First-principles data

## alpha-quartz GeO2, Pd_Ge defect, 1 out of 9
HSE06 hybrid DFT results
calculated max. energy gap near E_F: 2.312 eV
calculated highest occupied to lowest unoccupied eigenvalue gap: 2.312 eV
total magnetization of the cell: 2 Bohr magnetons
max. atomic spin moment m_s: 0.785 Bohr magnetons
observed: undoped GeO2 (hexagonal, quartz type, P3121): band gap = 6.6 eV

## GaSiO3 (P-31m, no. 162)
r2SCAN meta-GGA results
ΔE_f: -2.32 eV atom⁻¹

## NiCo2O4 (Imma, no. 74), Mn_Co defect (6-fold site), 1 out of 8
HSE12s results
total magnetization of the cell: 20 Bohr magnetons
max. atomic spin moment m_s: 2.916 Bohr magnetons

## BaMgAsF (P4/nmm, no. 129), (100) slab, 10.9 Å thick film
DFT (PBEsol) results
EA: 2.49 eV

## Mg6GaAl (P4/mmm, no. 123), V_Al⁰ defect, 64-atom simulation cell
BEEF-vdW results
D(E) averaged from about 0.4 eV below to about 0.4 eV above E_F: 0.388 states/eV per atom

## RbCrVCl6 (P312, no. 149)
r2SCAN meta-GGA results
max. atomic spin moment m_s: 2.967 Bohr magnetons

## MgSc2Pd3 (P4/mmm, no. 123)
r2SCAN+rVV10 results
volume per atom: 17.0 A^3/atom

## CaNbBi2O8 (Cmmm, no. 65), (010) slab, 7.1 Å thick film
r2SCAN+D3(BJ)-ATM results
electron work function: 6.13 eV

## KCuTe (P6_3/mmc, no. 194), (11-20) slab, 11.0 Å thick film
HSE12s results
IP: 4.61 eV

## CuBS2 (I-42d), Ge substituting for Cu, 1 in 8
r2SCAN meta-GGA results
energy of substitution: 4.28 eV

## La2CoIr3 (R-3m, no. 166)
r2SCAN+rVV10 results
remark: doubtful: the cells may be in different spin or electronic states, so their differences needn't come from the stated change
mixing energy relative to LaIr2 and LaCo2 in the Fd-3m structure: -8.138 meV/atom

## Y3Au2Ga (P4/mmm), (110) surface, 10.0 Å film
r2SCAN meta-GGA results
nearest-neighbor distance averaged over all atoms: 2.988 Å
vertical distance between the film's topmost and bottommost nuclei: 7.718 Å
shortest interatomic contact: 2.930 Å

## Cd2ZnWO6 (P2_1/c, no. 14)
PET-MAD-S 1.6+D3(BJ) (machine-learned potential) results
softest optical mode frequency at q = 0 (negative if unstable): 57.95 1/cm

## Ti4Au4Al3In (Imm2, no. 44)
HSE06 hybrid DFT results
volume per atom: 16.8 A^3/atom

## Ba5Al6 (P-6m2, no. 187)
r2SCAN+SOC results
D(E) averaged from about 0.4 eV below to about 0.4 eV above E_F: 0.638 states/eV per atom

## wolframite-type GaTaO4, Na_Ga defect, 1 out of 4
r2SCAN meta-GGA results
remark: doubtful
energy of substitution: 5.22 eV